DFT results

Formula & Symmetry & System & Theory & Remark & Conduction-band effective mass [m0] & experimental value \\
\hline
Se$_3$Te$_2$ & Cc, No. 9 & - & MS-PBEl & - & 0.41 & - \\
nitrogen & C2/c, No. 15 & pressure: 6 GPa & GLLB-SC & doubtful: the differences between the cells may be largely numerical noise or rounding & 1.42 & - \\
hydrogen chloride & Pnma, No. 62 & pressure: 1.5 GPa & HSE06+D3 & - & 0.45 & - \\
paratellurite (tellurium dioxide) & - & (001)-plane biaxial strain: +2% & SCAN+rVV10 & - & 0.90 & - \\
LuKTe$_2$ & R-3m, No. 166 & - & LDA & - & 0.42 & - \\
C4H9PO4S & Pc & +3% uniaxial strain along [001], other dimensions held & HSE06+D3(BJ) & doubtful & 3.12 & - \\
BeCu2GeS4 & Ama2 & - & LDA & - & 0.34 & - \\
SiF4 & C2/c & - & LDA & - & 0.60 & - \\
tetragonal lead(II) oxide & - & +2% axial strain in the [100] direction & rVV10 & - & 0.30 & - \\
CuCsSe & Cmcm, No. 63 & - & HSE06 & - & 0.39 & - \\
GaB2NP2 & P3m1 & - & HSE06 & doubtful & 0.25 & - \\
calcium orthovanadate & C2/m, No. 12 & -2.25% [010] uniaxial strain, lateral dimensions fixed & r2SCAN & - & 2.07 & - \\
bcc argon & Im-3m, No. 229 & - & HSE06+D3 & - & 0.61 & Ar (solid, Fm-3m): electron mass = 0.5 m_e (from Wannier series of Xe impurity, impurity exciton spectra) \\
LaH$_2$Cl & R-3m, No. 166 & - & r2SCAN+rVV10 & - & 2.49 & - \\
AlGaBP$_3$ & Imm2, No. 44 & - & rSCAN & - & 0.36 & - \\
rhombohedral lanthanum gallate & R-3c, No. 167 & - & PBEsol & - & 0.50 & - \\
AlGa$_4$BAs$_6$ & P3m1, No. 156 & - & MGGAC & - & 0.16 & - \\
CdLa$_2$O$_4$ & Cmce, No. 64 & - & LDA (VWN) & - & 0.45 & - \\
C$_6$H$_6$AlIO$_2$ & P-1, No. 2 & - & HSE03 & doubtful & 4.30 & - \\
Al$_3$Ga$_3$InAs$_7$ & R3m, No. 160 & -2.25% (0001) biaxial strain, out-of-plane dimension fixed & r2SCAN & - & 0.09 & - \\
BAl$_2$P$_2$As & P3m1, No. 156 & - & HSE06 & doubtful & 0.31 & - \\
lithium barium orthosilicate & I-42m, No. 121 & (100)-plane biaxial strain: +2% & PBEsol+D3(BJ) & - & 0.52 & - \\
Na$_2$H$_2$Te & C2/c, No. 15 & - & AM05 & doubtful & 0.32 & - \\
Mg2V2O7 & P-1 & -1.5% biaxial strain in the (001) plane & HSE06 & doubtful & 3.89 & - \\
SnBrI & Pnma, No. 62 & - & LDA & - & 0.39 & - \\
C$_{18}$H$_{10}$Cl$_2$N$_2$ & P2$_1$/c, No. 14 & - & rVV10 & doubtful & 3.60 & - \\
Mg3Zn3S2Se4 & P3m1 & at 1 GPa & HSE06 & - & 0.18 & - \\
PbSr$_3$S$_4$ & P4/mmm, No. 123 & - & PBEsol & - & 0.20 & - \\
Sr$_2$NaKCl$_6$ & R3, No. 146 & +1.5% axial strain in the [11-20] direction & PBEsol & - & 0.43 & - \\
HgZnSSe & P3m1, No. 156 & (10-10)-plane biaxial strain: -3% & PBEsol & doubtful: the gap is so narrow that the bands may be inverted & 0.05 & - \\
half-Heusler TiPtGe & F-43m & +2.4% shear strain between [001] and [110] & PBEsol & doubtful & 0.54 & - \\
ullmannite-type BiIrSe & - & +0.8% axial strain in the [111] direction & r2SCAN & - & 0.34 & - \\